First-principles data

formula & symmetry & theory & ΔE$_{f}$ [eV/atom] & experiment \\
\hline
Cl2 Ra1 & P4/nmm, tetragonal & rev-vdW-DF2 & -2.68 & - \\
PbSeO3 & Pc & GGA-PBE & -1.02 & PbSeO3 (P21/m): formation enthalpy = -127.3 kcal/mol, or -1.104 eV/atom (298 K) \\
HfNS & P-3m1 & r²SCAN & -1.51 & - \\
cotunnite (PbCl$_{2}$) & - & r²SCAN & -1.40 & formation enthalpy = -359.4 kJ/mol (C23, 298.15 K) \\
La3MnO3NTe & P4/nmm & r²SCAN & -2.68 & - \\
Mg2 Mn5 Na5 O14 & Cmcm, orthorhombic & r2SCAN+rVV10 & -2.24 & - \\
B2 Mn1 W1 & Pmc2$_{1}$, orthorhombic & GGA-PBE & -0.41 & - \\
Hf3Ta2O11 & P21/c & HSE & -3.30 & - \\
Ag1 Li1 Mg2 & Fm$\bar{3}$m, cubic & r²SCAN & -0.19 & - \\
Ca1 N2 Zn2 & P$\bar{3}$m1, trigonal & r2SCAN+rVV10 & -0.60 & - \\
Cs2KRhCl6 & Fm-3m & GGA-PBE & -1.51 & - \\
F4 Pb1 Tl2 & I4/mmm, tetragonal & GGA-PBE & -2.00 & - \\
Co1 Mn1 Na2 O4 & Imma, orthorhombic & r²SCAN & -1.77 & - \\
Ag1 Lu1 Sb2 & P4/nmm, tetragonal & r²SCAN & -0.57 & - \\
CsNaGe2Cl6 & Fm-3m & r2SCAN+rVV10 & -1.41 & - \\
Fe1 Li1 Ni2 O4 & I4/mmm, tetragonal & r²SCAN & -1.54 & - \\